DFT results

| crystal | space group | theory | remark | result |
|---|---|---|---|---|
| Ar (110) on top of CuBS2 (101) | - | r2SCAN+rVV10 with HSE06 band edges | - | barrier height for holes going from Ar to CuBS2 -5.64 eV; barrier height for electrons going from CuBS2 to Ar 2.03 eV |
| RbHoO2 (10-11) on top of Bi2S3 (100) | - | r2SCAN+rVV10 with HSE06 band edges | 4f levels left out | barrier height for holes going from RbHoO2 to Bi2S3 -0.837 eV; barrier height for electrons going from Bi2S3 to RbHoO2 2.60 eV |
| Al (100) on Sr2TiO4 (001) | - | r2SCAN+rVV10 | - | shortest nearest-neighbour distance across the interface 1.82 Å; interfacial dipole shift 3.00 eV |
| F-43m ZnTe(110) on C2/m As2Te3(201) | - | r2SCAN+rVV10 with HSE06 band edges | - | barrier height for holes going from ZnTe to As2Te3 -0.0430 eV; barrier height for electrons going from As2Te3 to ZnTe 1.33 eV |
| YSc3O | P21/c | r²SCAN | - | volume per atom 21 Å3/atom |
| MgO (100) on LuN (100) | - | r2SCAN+rVV10 | - | ideal work of separation 0.606 J/m2; shortest nearest-neighbour distance across the interface 2.46 Å; interfacial dipole shift -0.397 eV |
| Pm-3m RbCaF3(110) on Ia-3d Y3Al5O12(110) | - | r2SCAN+rVV10 | - | shortest nearest-neighbour distance across the interface 1.76 Å |
| KCl (100) on CaPtO3 (011) | - | r2SCAN+rVV10 | - | ideal work of separation 0.672 J/m2; shortest nearest-neighbour distance across the interface 2.38 Å; interfacial dipole shift -1.60 eV |